{"formula": "Cd(NO3)(OH)·H2O", "sg": "Pbca", "xc": "r²SCAN+rVV10", "monolayer thickness t (top to bottom atomic plane) [angstrom]": 5.93, "interlayer spacing in the crystal [angstrom]": 6.66, "shortest interlayer contact [angstrom]": 1.93}
{"formula": "VP2Se6", "sg": "R3", "xc": "r²SCAN+rVV10", "monolayer thickness t (top to bottom atomic plane) [angstrom]": 3.31, "strain ε of the layer when freed from the bulk [%]": 0.0, "interlayer spacing in the crystal [angstrom]": 6.54, "shortest interlayer contact [angstrom]": 3.79}
{"formula": "NiFeSe4", "sg": "C2/m", "xc": "r²SCAN+rVV10", "monolayer thickness t (top to bottom atomic plane) [angstrom]": 2.68, "interlayer spacing in the crystal [angstrom]": 5.22, "shortest interlayer contact [angstrom]": 3.34}
{"formula": "PaHBrCl", "sg": "R3m", "xc": "r²SCAN+rVV10", "monolayer thickness t (top to bottom atomic plane) [angstrom]": 3.93, "strain ε of the layer when freed from the bulk [%]": 0.0, "interlayer spacing in the crystal [angstrom]": 6.95, "shortest interlayer contact [angstrom]": 3.75}
{"formula": "PdPS", "sg": "Pbcn", "xc": "r²SCAN+rVV10", "monolayer thickness t (top to bottom atomic plane) [angstrom]": 4.14, "interlayer spacing in the crystal [angstrom]": 6.70, "shortest interlayer contact [angstrom]": 3.27}
{"formula": "CuNb2Se4", "sg": "P3m1", "xc": "r²SCAN+rVV10", "monolayer thickness t (top to bottom atomic plane) [angstrom]": 10.16, "strain ε of the layer when freed from the bulk [%]": 0.0, "interlayer spacing in the crystal [angstrom]": 13.30, "shortest interlayer contact [angstrom]": 3.74}
{"formula": "Ba2RhGe", "sg": "R3m", "xc": "r²SCAN+rVV10", "monolayer thickness t (top to bottom atomic plane) [angstrom]": 4.07, "interlayer spacing in the crystal [angstrom]": 8.74, "shortest interlayer contact [angstrom]": 5.04}
{"formula": "MnTc2O8", "sg": "C2/m", "xc": "r²SCAN+rVV10", "monolayer thickness t (top to bottom atomic plane) [angstrom]": 6.64, "interlayer spacing in the crystal [angstrom]": 5.44, "shortest interlayer contact [angstrom]": 2.88}
{"formula": "CaB2N2H10", "sg": "C2", "xc": "r²SCAN+rVV10", "monolayer thickness t (top to bottom atomic plane) [angstrom]": 5.33, "interlayer spacing in the crystal [angstrom]": 6.30, "shortest interlayer contact [angstrom]": 2.24}
{"formula": "MoS2", "sg": "P-3m1", "xc": "r²SCAN+rVV10", "monolayer thickness t (top to bottom atomic plane) [angstrom]": 3.13, "strain ε of the layer when freed from the bulk [%]": -0.7, "interlayer spacing in the crystal [angstrom]": 5.97, "shortest interlayer contact [angstrom]": 3.43}
{"formula": "C6H4Cl2CuN2S", "sg": "P21/m", "xc": "r²SCAN+rVV10", "monolayer thickness t (top to bottom atomic plane) [angstrom]": 10.43, "strain ε of the layer when freed from the bulk [%]": 0.0, "interlayer spacing in the crystal [angstrom]": 8.59, "shortest interlayer contact [angstrom]": 2.48}
{"formula": "CaYRh", "sg": "I4mm", "xc": "r²SCAN+rVV10", "monolayer thickness t (top to bottom atomic plane) [angstrom]": 3.29, "strain ε of the layer when freed from the bulk [%]": 0.3, "interlayer spacing in the crystal [angstrom]": 6.60, "shortest interlayer contact [angstrom]": 4.04}